At the r2SCAN+rVV10 level, AlGeTe (R-3m, rhombohedral) shows a magnetic moment per atom of 0.0 μB/atom.
According to r2SCAN meta-GGA, InMo4O6 (P4/mbm, tetragonal) has a volume of 12 Å³/atom.
Experimentally, MgTiO3 (R-3) has a refractive index of 2.19 (geikielite (hexagonal), mean index). At the HSE06, of the electrons alone, at long wavelengths level, geikielite (MgTiO3) shows an optical anisotropy Δn of 0.233 and an index of refraction (n) of 2.025.
At the r2SCAN+rVV10 level, Ba2Si3O8 (P21/c, monoclinic) shows a shear modulus of elasticity of 35 GPa and a Young's modulus (Y) of 89 GPa.
At the a thermal average over PBEsol's bands (fitted to HSE06's, with spin-orbit coupling) level, Cu2CdSiTe2S2 (C2, monoclinic) shows an electron conductivity effective mass (HSE06) of 0.185 m0.
At the r2SCAN+U level, the (001) surface of MgMn2(PO4)2 (P-1) shows a VBM depth below vacuum of 6.4 eV.
At the r2SCAN meta-GGA level, Zn3InO4 (I-42m, tetragonal) shows a volume of 13 Å³/atom.
According to r2SCAN+rVV10, Sr3Lu4O9 (R32, rhombohedral) has a bulk modulus B0 of 129 GPa.
At the r2SCAN meta-GGA level, LuAuO2 (P63/mmc) shows a volume of 16 Å³/atom.
According to r2SCAN+rVV10, ordered Mg0.2Cd0.8O (I-4, tetragonal) has a ρ of 6.09 g/cc, an energy relative to competing phases of 135 meV per atom and a cohesive energy (E_coh) of 3.66 eV per atom.
According to r2SCAN+rVV10, Ga2Ge4O10(O2) (P-1, triclinic) has a ρ of 4.34 g/cc, an energy relative to competing phases of 178 meV per atom and a cohesive energy (E_coh) of 4.83 eV per atom.
At the G0W0@r2SCAN level, V3Te (Pm-3n, cubic) shows a G0W0 electron lifetime at 2 eV of 5.4 fs, an inelastic mean free path (IMFP) of 2 eV electrons from G₀W₀ of 0.9 nm, an inelastic mean free path (IMFP) of 5 eV electrons from G₀W₀ of 0.7 nm, a quasihole lifetime at 2 eV from one-shot GW of 5.8 fs and a hole IMFP at 2 eV (G0W0) of 1.2 nm.
At the r2SCAN with independent particles and HSE06's gap, at 589 nm level, spinel ZnIn2O4 (Fd-3m, cubic) shows a birefringence at 589 nm (if below the direct band gap) of 0.000 and a n at 589 nm (for ħω < direct Eg) of 2.02.
At the r2SCAN+U level, MnFeGaO4 (Imma, orthorhombic) shows a shear modulus of elasticity of 71 GPa and a Young's modulus (Y) of 190 GPa.
At the r2SCAN meta-GGA level, Y12Co6Bi (Im-3, cubic) shows an enthalpy of formation of -0.2 eV per atom.
At the r2SCAN+rVV10 level, CuIn2PSe2 (I-4m2) shows a shear modulus of elasticity of 26 GPa and a Young's modulus (Y) of 69 GPa.
According to AMSET without the carriers' screening of phonons (r2SCAN's bands fitted to HSE06's, with spin-orbit coupling), phase II KNO3 has a μe (AMSET, 600 K) of 0.0 cm²/Vs, a maximum n-type power factor at 600 K (AMSET) of 0.6 μW/(cm K²), an AMSET-predicted Seebeck coefficient α at 600 K for 10¹⁹ cm⁻³ electron doping of -455 μV K⁻¹, a peak n-type ZT at 600 K with an assumed lattice thermal conductivity of 0.03, a μe (AMSET, 600 K, second-best axis) of 0.0 cm²/Vs and an intrinsic electron–polar-phonon scattering rate at 600 K of 1560.2 per ps.
According to r2SCAN meta-GGA, Zr2TiN (P63/mmc, hexagonal) has a root-mean-square band velocity at EF of 3.04 10⁵ m/s, an ωp,a of 3.36 eV, a ħω_p,b of 3.36 eV and a c-axis plasma frequency of 3.07 eV.
At the r2SCAN meta-GGA level, the (10-10) facet of HfReSi (P-62m, hexagonal) shows a surface energy γ of 3.0 J/m2.
According to r2SCAN meta-GGA, FeCo7 (Fm-3m, cubic) has a shear modulus of elasticity of 92 GPa and a Young's modulus (Y) of 240 GPa.
At the time-dependent LDA level, RaS (Fm-3m, cubic) shows a position of the main maximum of −Im(1/ε) in TD-DFT of 22.7 eV.
According to r2SCAN+rVV10, the (001) facet of Pb2Te3 (C2/c, monoclinic) has a surface energy γ of 0.4 J/m2.
At the r2SCAN meta-GGA level, rock-salt ZnS (Fm-3m, cubic) (gap: HSE06, wavelength: 633, thickness: 500) shows a theoretical Kane energy at the minimum direct band gap of 9.89 eV.
At the the Bethe-Salpeter equation for an X-ray absorption spectrum (on r2SCAN's bands) level, orthorhombic InS (Pnnm) shows a S K-edge XANES first-peak cross section (BSE) of 0.24 Mb.